surface reaction Si2H6* → SiH3SiH2* + H* on the (111) face of NiSi with mixed Ni–Si termination and 1.9 preadsorbed OCH(CH3)CH2N(CH3)2 per nm², 1.54 nm² cell, dmap: 1-dimethylamino-2-propoxide | rev-vdW-DF2 (remark: the layer has a lower arrangement that the search missed; the surface itself rearranges) | breaking Si-H bond distance at the TS 1.97 angstrom | abs(ν_imag) at the TS, rigid slab 359 1/cm | net adsorbate charge at the transition state from Bader analysis -0.09 e | ΔZPE‡ (forward) -0.03 eV
amorphous InGaZnO_x (In/Ga/Zn molar ratio 2/3/1), O atom (bonded to 2 Ga and 1 Zn; 3.12 Å from the defect) at an O vacancy holding two H (charge 0; as two H on metals; the missing O was bonded to 1 In, 2 Ga and 1 Zn; nearest metals Ga at 2.0 Å, Ga at 2.2 Å, In at 2.3 Å, Zn at 2.8 Å and Ga at 3.4 Å) | HSE06 on r2SCAN geometries (remark: such values missed their lab check; a learned potential made the glass) | ¹⁷O quadrupole coupling C_Q (eQV_zz/h) 5.82 MHz
4H-SiC, chlorine-for-carbon substitution adjacent to a vanadium-for-silicon substitution, on the quasi-cubic site of C and the quasi-cubic site of Si, net spin 3 μB at charge +1 and 2 μB at charge 0 | HISS (remark: the spin is unsure; a lower electronic state was found; such values missed their lab check) | vertical luminescence energy for conduction-band electron capture, initial defect charge +1 0.21 eV | vertical excitation energy from the defect level to the CBM, initial charge state 0 1.17 eV | vertical photoluminescence energy for hole capture at charge 0 2.51 eV | E_abs for hole photoemission to the valence band from q = +1 (vertical) 3.47 eV
amorphous In-Ga-Zn oxide (In:Ga:Zn = 4:1:1), O atom (bonded to 1 In and 3 Ga at 1.91 to 2.16 Å), defect-free, quenched sample 7 | HSE06 on r2SCAN geometries (remark: such values missed their lab check; a learned potential made the glass) | ¹⁷O quadrupole coupling C_Q (eQV_zz/h) -3.10 MHz
HfO2, O PKA, monoclinic baddeleyite, a < b < c, β = 99°, PKA coordinated by 3 Hf, 192-atom supercell at 0 K, recoil direction about 3° from [001] and 69° from the direction to a bonded neighbor, impact parameter 1.0 Å to the O atom 2.6 Å ahead | r2SCAN molecular dynamics (remark: may be off, as a trajectory didn't conserve energy well) | max. KE of any other atom (E_PKA = 24.8 eV) 1.7 eV
(0001) face of wurtzite-structure ZnO after hydroxylation, carrying 5.6 OH bridges per nm², Sn atom (in C5H14NOSn; bonded to O, C and N, and to 2 O of the surface) of the adsorbed product of the step O-Sn(iPr)(NMe2)2* + H2O → O-Sn(iPr)(NMe2)(OH)* + HNMe2 (earlier: Sn(iPr)(NMe2)3 binds at O-H and loses NMe2 as HNMe2), areal coverage of 0.92 per square nanometer | r2SCAN on r2SCAN+rVV10 geometries (remark: the slab has an unscreened polarization field; the product may have lower forms) | ground-state q_Bader(Sn) 2.11 e | q_Bader(Sn) with the core hole (hole charge included) 2.30 e | Bader electron gain ΔN of the adsorbate in response to core ionization (overestimates the transferred charge) 0.37
BP (F-43m) with C on 3.12% of the B sites (1.3×10²¹ cm⁻³), periodic array of neutral dopants, at the undoped r2SCAN lattice, no spin-orbit coupling | HSE06 on r2SCAN geometries (remark: this method missed its lab check) | electron optical mass (pristine host, rigid-band model, same carrier concentration) 0.410 m0 | unscreened plasma frequency ħω_p (rigid-band model of the undoped host, same electron density) 2.12 eV
2D Ga2S3 monolayer of the α-In2Se3 structure type, at +2% biaxial strain, in a form with both metals fourfold, on the polar form's lattice | LDA (remark: not checked against measurements) | ΔE_tot w.r.t. the polar polymorph 107.76 meV per 5-atom cell
interstitial Si near the interface of SiO2 on Si3N4, 1.8 Å into the amorphous SiO2 from interface 1, bonded to 1 N + 2 O + 1 Si at charge +2, bonded to 2 O + 2 Si at charge 0 | r2SCAN (remark: one site in one model; a metastable level in HSE06; includes a wider rearrangement of the stack; the defect moves or rebonds away from this site; the same calculation in HSE06 missed its lab check) | +1/0 CTL referenced to the VBM of amorphous Si3N4 0.75 eV
N2O* → NO* + N* on Ru(0001) precovered with 9.8 O/nm², slab cell with a surface area of 1.02 nm² | harmonic transition-state theory on rev-vdW-DF2 (remark: this method missed its lab check on clean surfaces' barriers; the barrier may be too high, as the path starts above the reactants' lowest state) | decadic logarithm of the forward rate coefficient in s⁻¹ at 200 °C 3.3 | decadic logarithm of the forward rate coefficient in s⁻¹ at 300 °C 4.9 | decadic logarithm of the forward rate coefficient in s⁻¹ at 400 °C 6.0 | base-10 logarithm of the per-site reverse rate constant in s⁻¹ at 300 °C and unit coverages -2.6 | log10 γ (reaction probability per gas-phase collision with the surface, no blocking by the layer, 300 °C) -4.7
a-Na2Si2O5, one He atom | r2SCAN on r2SCAN+rVV10 geometries (remark: not checked against measurements; a learned potential made the glass; in some cells the top is approximate, as no saddle converged) | median permeation activation energy E_P (5 cells, maximum along the most favorable pathway through the glass, measured from the free gas) 0.63 eV | activation energy for diffusion, from the most stable site to the top of the easiest path through the glass (median of 5 cells) 0.61 eV
protonolysis reaction Ti(NH2)2Cl2(g) + NH3(g) → Ti(NH2)3Cl(g) + HCl(g) | ωB97X-D3(BJ) | ΔS‡(298 K, 1 bar) relative to separated reactants on the singlet surface -149.8 J/(mol K) | ΔZPE‡ (singlet, relative to separated reactants) -4.3 kJ mol⁻¹
monoclinic Ga2O3, interstitial nitrogen atom, neutral spin-1/2 defects at 1×10²⁰ cm⁻³, direction-averaged | HSE06 (partly with r2SCAN force constants) + T-matrix and Boltzmann transport (remark: the same calculation in r2SCAN missed its lab check; leaves out scattering by the defect's spin or reorientation) | 300 K lattice thermal conductivity with phonon MFPs boundary-limited to 20 nm 5.12 W/m-K | 300 K lattice thermal conductivity with phonon MFPs boundary-limited to 100 nm 8.02 W/m-K | 300 K lattice thermal conductivity with phonon MFPs boundary-limited to 1000 nm 12.0 W/m-K
reaction cyclo[C(CH2)CCHCHCH]* → cyclo[C(CH)CCHCHCH]* + H* on Si-terminated PtSi(011) (axes b < a < c) precovered with 15.8 Si per nm², slab cell with a surface area of 1.58 nm² | rev-vdW-DF2 (remark: this method missed its lab check on clean surfaces' barriers; the surface itself rearranges; the layer rearranges into a lower form than its reference; an adsorbed state may be short-lived; the layer rearranges into a higher form than its reference, and a lower one may exist; the search may have missed a lower arrangement of the layer) | activation energy of the reverse reaction from the separately adsorbed products 1.07 eV
clean Co(0001), surface Co atom (bonded to 9 Co, and to Si of the adsorbate; 0.1 Å below the adsorbate-free surface's top heavy atom; one of 3 alike) beside reacted SiBr4 (split into BrSi (on Co) and 3 × Br (on Co)), areal coverage of 1.19 per square nanometer | r2SCAN ΔSCF on r2SCAN+rVV10 geometries (remark: its lab check passed, but had no case like this; other products may be lower; about the mean of a spin-split line) | ΔBE(Co 2p3/2) vs. the substrate peak 0.00 eV | initial-state contribution to the substrate-referenced cobalt 2p3/2 binding-energy shift -0.10 eV | Co 2p3/2 XPS shift due to final-state effects, measured from the substrate's own peak 0.10 eV
the reaction CH3CH2I* → CH3CHI* + H* on Ir(111) precovered with 1.9 (EtCp) per nm², 1.61 nm² cell | harmonic transition-state theory on r2SCAN+rVV10//rev-vdW-DF2 (remark: the same calculation in rev-vdW-DF2 missed its lab check on clean surfaces' barriers; any barrier to entering the layer is left out; may be too fast, as any rise to the separated fragments isn't counted; a reactant or product has no intact minimum) | log10 γ (reaction probability per gas-phase collision with the surface, no blocking by the layer, 300 °C) -2.1